Simulation summary

| crystal | case | theory | remark | C 1s binding energy (referenced to the vacuum level of the adsorbate-free surface, calibrated to one measured line) [eV] |
|---|---|---|---|---|
| amorphous HfO$_{2}$ with a surface fluorine density of 6.7 nm⁻² | C atom (bonded to 3 H and Al; C-Al 1.94 Å) of intact adsorbed AlMe3, areal coverage of 0.84 per square nanometer | PBEsol ΔSCF on r2SCAN+rVV10 geometries | its lab check passed, but had no case like this; one small patch, and a learned potential made the glass; the surface is metastable, as it has a lower form | 288.38 |